Calculated properties

## (0001) surface of β-Si3N4 covered with NH2 (6.0 nm⁻²) and NH (6.0 nm⁻²), reaction N-Si(SiCl3)Cl2* + NH2 → N-Si(SiCl3)Cl(NH2)* + Cl (ligand's substitution by a radical; following N-H* + Si2Cl6 → N-Si(SiCl3)Cl2* + HCl; the grafted Si is bonded to one NH of the surface; SiCl3 = trichlorosilyl), in-plane supercell area of 1.50 nm²
r2SCAN+rVV10 results
newly formed Si–N bond distance in the final state: 1.70 angstrom

## amorphous In-Ga-Zn-O (In:Ga:Zn = 1:4:1), O atom (neighbours Ga at 1.81 Å (which has 4 O), Zn at 1.92 Å (4 O), Zn at 1.97 Å (4 O); 2.63 Å from the defect) at an O vacancy (charge +2; the missing O was bonded to 2 Ga and 2 Zn; nearest metals Ga at 2.0 Å, Zn at 2.4 Å, Ga at 2.8 Å, Zn at 2.9 Å and Zn at 3.3 Å), spectral broadening 1 eV, measured ZnO peak used as the energy calibration standard
LAK with a full core hole on r2SCAN geometries results
remark: such values missed their lab check; a learned potential made the glass
rising-edge energy at 0.25 Mb in the O K-edge absorption spectrum: 532.05 eV
centroid energy of the O K-edge absorption spectrum between 528 and 548 eV: 538.81 eV
position of the 1st of 6 absorption peaks at the O K edge: 533.4 eV
energy of the 2nd of 6 maxima in the oxygen K-edge X-ray absorption spectrum: 535.9 eV
E_peak (O K-edge absorption, peak 3 of 6): 537.4 eV
O K-edge NEXAFS peak position (4th of 6): 538.8 eV

## aqueous oxidation of the Si-H bond of Si(SiH3)(CH3)(OH)-H (a cluster model of silicon with carbon) by peracetic acid, 1 M etchant, +3 explicit H2O, multi-step oxidation
ωB97M-V/SMD//B3LYP-D4 results
remark: this method missed its lab check
gas-phase electronic energy component of the Gibbs free energy of activation at 25 °C: 48.8 kJ/mol
continuum solvation contribution to the Gibbs energy of activation at 25 °C: -0.4 kJ/mol
ZPE contribution to ΔG‡ at 25 °C: 4.9 kJ/mol
thermal enthalpy correction to ΔG‡ (excluding ZPE) at 25 °C: -1.8 kJ/mol

## an In vacancy with added 2 H near the interface of amorphous HfO2 on amorphous In2O3, 3.0 Å into the amorphous In2O3 from interface 1
HISS results
remark: one site in one model; a metastable level in HSE06; includes a wider rearrangement of the stack; a broken-symmetry spin state; the same calculation in HSE06 missed its lab check
Fermi level above the amorphous In2O3 VBM at which charge states +5 and +4 have equal formation energy: 1.77 eV
Fermi level above the amorphous In2O3 VBM at which charge states +4 and +3 have equal formation energy: 1.00 eV

## a 3-atom Zn cluster on TiN(111), with a full layer of F in the places of the next N, lowest form found, unreacted with the surface
GGA-PBEsol results
remark: the same calculation in r2SCAN+rVV10 missed its lab check; an idealized termination
cluster binding energy per atom vs. separated adatoms on the surface (positive = bound): 0.19 eV
energy cost of splitting off one atom as an isolated adatom: 0.44 eV
formation energy per metal atom (reference: bulk metal): 1.37 eV
binding energy per atom relative to free atoms (positive = bound): 0.21 eV

## Ag_i point defect near the interface of a-Al2O3 on a-InGaZn4O7, 0.1 Å deep in a-InGaZn4O7 from interface 1, 4 O bonded in charge state +3, 4 O + 1 Zn bonded in charge state +1
HISS results
remark: one site in one model; the glass itself may hold the carrier; not converged with the cell's size; its depth differs with its charge
Fermi level above the amorphous InGaZn4O7 VBM at which charge states +3 and +2 have equal formation energy: 0.87 eV

## amorphous In-Ga-Zn-O (In:Ga:Zn = 3:2:1), O atom (neighbours Ga at 1.90 Å (which has 5 O), In at 2.10 Å (6 O), In at 2.15 Å (6 O)), non-defective cell, melt-quench realization 3, spectrum broadened by 1 eV, photon energies calibrated using the experimental ZnO peak
r2SCAN with a full core hole results
remark: not checked against measurements; a learned potential made the glass
oxygen K-edge photoabsorption cross section at peak 1 of 3: 0.92 Mb
oxygen K-edge photoabsorption cross section at peak 2 of 3: 0.91 Mb
peak absorption cross section σ_peak at the oxygen K edge (3rd peak out of 3): 0.33 Mb

## diamond cubic Si (Fd-3m), Au on Si's site next to interstitial vanadium (V, which isn't a vacancy), charge +2, spin 1, about C2v symmetry
DD-PBE0 on HSE06 geometries results
integrated spin density summed over all Au sites: -0.08 electrons
integrated spin density summed over all Si sites: 0.26 electrons
integrated spin density summed over all V sites: 1.82 electrons

## elementary step CH3OH(ad) → CH3O(ad) + H(ad) on acac-modified Ir(111) (ligand density 3.1 nm⁻²), 1.61 nm² cell, acac: acetylacetonate
harmonic transition-state theory on optB88-vdW//rev-vdW-DF2 results
remark: the same calculation in rev-vdW-DF2 missed its lab check on clean surfaces' barriers; the layer has a lower arrangement that the search missed; the layer rearranges into a higher form than its reference, and a lower one may exist; the search may have missed a lower arrangement of the layer
log10 of the forward rate constant in s⁻¹ at 200 °C: 3.0
log10 of the forward rate constant in s⁻¹ at 300 °C: 4.5
log10 of the forward rate constant in s⁻¹ at 400 °C: 5.5
log10(reaction probability per collision from the gas) at 300 °C, site blocking by the layer ignored: -7.1

## amorphous In-Ga-Zn-O (In:Ga:Zn = 1:3:2), O atom (bonded to 1 Ga and 2 Zn; 3.75 Å from the defect) at an O vacancy (charge 0; the missing O was bonded to 2 Ga and 1 Zn; nearest metals Ga at 1.7 Å, Ga at 1.7 Å, Zn at 2.8 Å, Ga at 3.2 Å and Ga at 3.3 Å)
r2SCAN meta-GGA results
remark: such values missed their lab check; a learned potential made the glass
¹⁷O quadrupole coupling constant (C_Q): 5.07 MHz
quadrupolar asymmetry parameter η_Q: 0.39

## interstitial Si near the interface of SiO2 on Si(001) (model 3), Δz = 5.4 Å into Si from interface 1, 4 Si bonded in the +2 state, 4 Si in the -1 state
TASK results
remark: one site in one model; the defect moves or rebonds away from this site; its depth differs with its charge; the same calculation in HSE06 missed its lab check
U_eff (q = +1): -0.11 eV
U_eff (q = 0): 0.82 eV

## amorphous In-Zn mixed oxide with a molar In-to-Zn ratio of 1:2, O atom (bonded to 2 In and 1 Zn at 1.97 to 2.12 Å), melt-quench model no. 7, without defects
r2SCAN meta-GGA results
remark: such values missed their lab check; a learned potential made the glass
¹⁷O quadrupole coupling constant (C_Q): 4.65 MHz
quadrupolar asymmetry parameter η_Q: 0.42

## aqueous [Mo(C3H2O4)(H2O)4]⁺, octahedral, quartet, ligand bound by 2 carboxyl O; ligand, in any protonation state: malonate
ωB97M-V/SMD//B3LYP-D4 with no outer waters results
Wiberg bond index between Mo and the carboxyl O of the ligand: 0.51
minimum molybdenum–water Wiberg bond index: 0.31
maximum Mo–OH₂ Wiberg bond index: 0.35

## amorphous form of ZrF4, reaction Zr(C2H5)* + F* + Zn(C2H5)2(g) → Zr(C2H5)2* + ZnF(C2H5)(g) at a top Zr atom (originally bonded to 6 F), surface area of 1.39 nm² per cell
RPBE//r2SCAN+rVV10 results
remark: not checked against measurements; one site of one small amorphous model
reaction energy of the ligand's uptake: 1.37 eV

## baddeleyite (zirconia), O self-interstitial (O_i), spin magnetic moments of 0 and 1 μB in charge states +2 and +1, respectively
HSE06 hybrid DFT results
remark: a lower electronic state was found; one charge is never the lowest (negative U); such energies were too low in their lab check
vertical photoluminescence energy for electron capture at charge +2: 0.38 eV

## the reactant complex of the gas-phase protolysis WO2(NH2)Cl + NH3 → WO2(NH2)2 + HCl, singlet
ωB97X-D3(BJ) results
H–Cl distance (bond formed in the reaction): 2.95 angstrom
bond order (Mayer) of the H–Cl bond formed on going from reactants to products: 0.00

## amorphous HfO2 surface at a coverage of 6.7 OH per nm², C atom (bonded to 2 H and 2 C; one of 2 alike) of intact adsorbed butanal, adsorbed at a surface density of 0.84 × 10¹⁴ per cm²
HSE06 ΔSCF on r2SCAN+rVV10 geometries results
remark: not checked against measurements; one small patch, and a learned potential made the glass; a bond of the surface opens
core-level C 1s binding-energy shift (relative to C bonded to 2 H and 2 C in gaseous butanal, a mean over 2 such atoms): -1.57 eV

## Nb in place of one Mo atom 2.3 Å below the Mo/Si-terminated tetragonal MoSi2(110) surface
rev-vdW-DF2 results
remark: this method missed its lab check on pure metals
substitutional energy of Nb at the Mo site (μ_Nb and μ_Mo from the pure solids): 0.16 eV
segregation energy E_seg with respect to the same type of site at a depth of 4.6 Å (negative if this site is favoured): -0.01 eV

## NbSi2 (P6222), C trapped at a vacancy of Si, C next to 3 Si
r2SCAN meta-GGA results
remark: not checked against measurements
ZPE-uncorrected E_bind(C_i–vacancy) with attraction taken as positive: 1.86 eV
binding energy E_b between the vacancy and the C interstitial (zero-point vibrations included, positive if binding is favourable): 1.84 eV

## MoN (molybdenum mononitride) (#62), Ar interstitial defect (Ar_i), Ar replaces N and the displaced N goes off-lattice (lowest-energy site), 6 Mo/9 N neighbours, vs. Ar gas
RPBE on rescaled r2SCAN geometries results
remark: not checked against measurements; the defect's cell may have distorted, which slightly raises its energy; the small cell strains the interstitial, raising its energy
energy of solution ΔE_sol (ZPE not included): 12.77 eV
dissolution energy with r2SCAN zero-point correction: 12.83 eV

## Zn-doped zinc-blende BeO (4.17% of cations replaced), zero pressure, one Be46Zn2O48 SQS
r2SCAN meta-GGA results
remark: not checked against measurements
lattice constant a: 3.830 angstrom

## sinoite (disilicon dinitride oxide), antisite N on the O sublattice paired with antisite N on the O sublattice (N_O–N_O), ground-state structure at each charge state q
HSE06 hybrid DFT results
remark: not checked against measurements
V_rel (q = +1, E_F = VBM): 7.5 Å³
V_rel (q = +1, E_F = CBM): 16.8 Å³

## isolated Co atom adsorbed on Ru(0001) covered by two pseudomorphic Cu overlayers
r2SCAN+rVV10 results
remark: the added element's arrangement is assumed
energy change for site exchange with a surface atom: -0.181 eV

## H3PO4-mediated Hf–O bond scission in the HfO2 model cluster Hf(OH)F2-OHf(OH)3 in water, 3 additional explicit water molecules, 1 M etchant, pathway in which the metal first binds the incoming group
ωB97M-V/C-PCM//B3LYP-D4 results
remark: this method missed its lab check; the change with temperature is unreliable; the metal has fewer neighbors than in many solids, so may react far more easily than its film; the metal may hold too few waters; ωB97M-V's barriers on metals are below measured ones; forms with a further bridge, which can be much lower, were left out
log10(k_Eyring/s⁻¹) per bond at 80 °C with 1 mol/L etchant: -1.6
log10(k_Eyring/s⁻¹) per bond at 160 °C with 1 mol/L etchant: 0.6